Simulation summary

* RbSbTe₂ (11-20) surface (space group #160), 4.4 Å slab: HISS ionisation energy 4.68 eV
* BaOsF6 (space group R-3), (11-20) surface, 3.7 Å film: r²SCAN ionisation energy 5.32 eV
* Se₄SnZr (space group #11), freestanding sheet, 1L: rVV10 ionisation energy 5.99 eV
* BrCl₂RbSr (101) surface (space group #127), 9.4 Å slab: rev-vdW-DF2 ionisation energy 6.77 eV
* HfS₄Sr₂ (100) surface (space group #55), 14.6 Å slab: HSE ionisation energy 5.73 eV
* Br₂Cl₂CuRb₂ (001) surface (space group #64), 10.7 Å slab: GGA-PBEsol ionisation energy 5.84 eV
* CdPb₃SnTe₅ (010) surface (space group #8), 4.5 Å slab: GGA-PBEsol ionisation energy 4.94 eV
* Ga₆SSeTe₄ (space group #8), freestanding sheet, 1L: HSE06+D3(BJ) (remark: doubtful) ionisation energy 5.73 eV
* N₃WY (010) surface (space group #12), 7.1 Å slab: HSE ionisation energy 5.26 eV
* SrIn2I4 (space group C2/m), (100) surface, 12.2 Å film: r2SCAN+SOC ionisation energy 5.78 eV
* HfS₄W (100) surface (space group #4), 11.3 Å slab: r²SCAN ionisation energy 4.99 eV
* Ba3Sr (space group C2/m), (100) surface, 6.1 Å film: r2SCAN+D3(BJ)+SOC ionisation energy 2.24 eV
* HfSSe₉Sn₄ (space group #8), freestanding sheet, 2 monolayers: r2SCAN+D3(BJ) (remark: doubtful) ionisation energy 6.12 eV
* BaMoO₄ (100) surface (space group #11), 13.8 Å slab: LDA ionisation energy 6.46 eV
* BiKSSe (11-20) surface (space group #160), 8.3 Å slab: r2SCAN+rVV10 ionisation energy 4.60 eV
* Al₂O₆PbZr (11-20) surface (space group #164), 3.4 Å slab: r²SCAN ionisation energy 5.23 eV